DFT results

A (101̄0)-oriented surface of hexagonal ZnWN₂ (zinc tungsten nitride) in P6₃mc, #186 (top layer ZnWN₂, then ZnWN₂) was studied in DFT (r2SCAN), where its electron work function equals 4.74 eV.

rutile RhO₂(110) (top layer O, then Rh₂O₂) was studied in DFT (r2SCAN), where its electron work function equals 6.54 eV.

Within DFT (r2SCAN), tetragonal intermetallic Tb₂Ni₂Sn(110) in P4/mbm, #127 (top layer half a layer of Tb, then Ni) is found to have an electron work function of 3.40 eV.

MoSi2-type Hf₂Cu(103) (top layer Hf₂Cu, then Hf₂Cu) was studied in DFT (r2SCAN), where its electron work function equals 4.12 eV.

Within DFT (r2SCAN), orthorhombic intermetallic Ca₃Zn₉Al₂(001) in Immm, #71 (top layer Ca, then 2 Zn) is found to have an electron work function of 3.21 eV.

A (0001)-oriented surface of hexagonal Y₃NiZn₃Ge₂ (yttrium nickel zinc germanide) in P6̄2m, #189 (top layer Zn₃Ge₂, then Y₃Ni) was studied in DFT (r2SCAN), where its electron work function equals 4.84 eV.

Within DFT (r2SCAN), C14 ZrAl₂(0001) (top layer 3 Al, then Zr) is found to have an electron work function of 4.31 eV.

orthorhombic intermetallic Ca₂Pd₂Ag(011) in Immm, #71 (top layer half a layer of Ag, then Pd) was studied in DFT (r2SCAN), where its electron work function equals 3.61 eV.

orthorhombic intermetallic CaYAu₂Ga₄(011) in Amm2, #38 (top layer half a layer of Ca, then Au) was studied in DFT (r2SCAN), where its electron work function equals 3.60 eV.

The (001) surface of Ti15TaO32 in P-4m2 (ending in 4 O over Ti3Ta) was studied in r2SCAN+U, where its electron work function equals 3.54 eV.

cubic intermetallic NpOs₂(100) in Fd3̄m, #227 (top layer Np, then 2 Os) was studied in DFT (r2SCAN), where its electron work function equals 3.27 eV.

Within DFT (r2SCAN), a (101̄0)-oriented surface of trigonal BiAlIrO₆ (bismuth aluminum iridium oxide) in P3̄1c, #163 (top layer half a layer of Bi₂O₄, then AlIr) is found to have an electron work function of 5.58 eV.

triclinic ordered NiGe₀.₁₂₅Si₀.₈₇₅(011̄) in P1̄, #2 (top layer Ni, then Si, Si and Ni) was studied in DFT (r2SCAN), where its electron work function equals 4.67 eV.

A (100)-oriented surface of cubic ScRh₃C (scandium rhodium carbide) in Pm3̄m, #221 (top layer ScRh, then Rh₂C) was studied in DFT (r2SCAN), where its electron work function equals 3.95 eV.

A (001)-oriented surface of orthorhombic V₂FeGe (vanadium iron germanide) in Ama2, #40 (top layer V, then Fe) was studied in DFT (r2SCAN), where its electron work function equals 4.63 eV.

Within DFT (r2SCAN), orthorhombic intermetallic Hf₂TiIr₂In₃(011) in Amm2, #38 (top layer half a layer of HfIn, then In) is found to have an electron work function of 4.27 eV.

Within DFT (r2SCAN), orthorhombic intermetallic NbSn₂(010) in Fddd, #70 (top layer Sn, then Nb₂Sn₂) is found to have an electron work function of 4.07 eV.

The (110) surface of W5Si3 in I4/mcm (ending in 2 W over Si) was studied in DFT (r2SCAN), where its electron work function equals 4.62 eV.

The (010) surface of NbVW2S8 in Pmm2 (ending in 2 S over VW) was studied in r2SCAN+rVV10, where its electron work function equals 6.08 eV.

Within DFT (r2SCAN), a (100)-oriented surface of orthorhombic ScTi₂N (scandium titanium nitride) in Cmmm, #65 (top layer ScTi₂N, then ScTi₂N) is found to have an electron work function of 3.74 eV.

MgZn2-type ScRe₂(101̄1) (top layer half a layer of Re, then ScRe) was studied in DFT (r2SCAN), where its electron work function equals 3.47 eV.

Within DFT (r2SCAN), the (001) surface of EuPd2Si2 in I4/mmm (ending in Eu over Si) is found to have an electron work function of 2.35 eV.

A (111)-oriented surface of cubic RbOs₂O₆ (rubidium osmium oxide) in Fd3̄m, #227 (top layer 3 O, then 3 Os) was studied in DFT (r2SCAN), where its electron work function equals 4.45 eV.

Within DFT (r2SCAN), monoclinic intermetallic LaMg₃Rh(010) in P2₁/m, #11 (top layer LaMgRh, then 2 Mg) is found to have an electron work function of 2.91 eV.